Computed values

Q: What does PBEsol give for W3SeO12 (Pmm2, orthorhombic)?
A: The heat of formation is -1.67 eV per atom.

Task: estimate the SevenNet-0 (machine-learned potential) result for Ti3Al3C5 (P63/mmc, hexagonal).
Answer: heat of formation -0.58 eV per atom

Q: What does PBE give for Sn3Ge3Si2 (P3m1, trigonal)?
A: The heat of formation is 0.14 eV per atom.

Task: estimate the LDA result for Sn2S3Se (P3m1, trigonal) (remark: doubtful: it includes the strain energy of another functional's geometry).
Answer: heat of formation -0.46 eV per atom

Task: estimate the PBE result for Laves phase RbBi2 (remark: doubtful: it includes the strain energy of another functional's geometry).
Answer: heat of formation -0.27 eV per atom

Q: What does PBEsol give for Sc2CuSiN4 (P-6m2)?
A: The heat of formation is -0.83 eV per atom.

Task: estimate the PET-OMAD-S (machine-learned potential) result for Ca3PSb (Pmm2, orthorhombic).
Answer: heat of formation -0.91 eV per atom

Q: What does LAK give for Ba2AuSbS4 (Pmmm, orthorhombic) (remark: doubtful: it includes the strain energy of another functional's geometry)?
A: The heat of formation is -1.15 eV per atom.